Calculations on Ba2Ag4Sb3As (P-4m2) with r2SCAN+rVV10 yield a mean imaginary part of the interband dielectric function from 800 to 2500 nm of 17.
Calculations on Zr3Rh2PtZn3 (P-62m) with DFT-r2SCAN yield a mean imaginary part of the interband dielectric function from 800 to 2500 nm of 44.
Calculations on Pd3Pt2Au (P4/mmm) with DFT-r2SCAN yield a mean imaginary part of the interband dielectric function from 800 to 2500 nm of 56.
With DFT-r2SCAN, we obtain for YPt2Si (Pnma) a mean imaginary part of the interband dielectric function from 800 to 2500 nm of 24.